Computed values

HSE06 hybrid DFT predicts that an O vacancy near the interface of orthorhombic Hf0.5Zr0.5O2(100) on amorphous SiO2 (3.0 Å into the orthorhombic Hf0.5Zr0.5O2 from interface 1) (remark: one site in one model; this method missed its lab check) has an ε(+1/0) − E_VBM (orthorhombic Hf₀.₅Zr₀.₅O₂) of 4.14 eV, an ε(0/-1) − E_VBM (orthorhombic Hf₀.₅Zr₀.₅O₂) of 5.08 eV and an ε(-1/-2) − E_VBM (orthorhombic Hf₀.₅Zr₀.₅O₂) of 5.17 eV.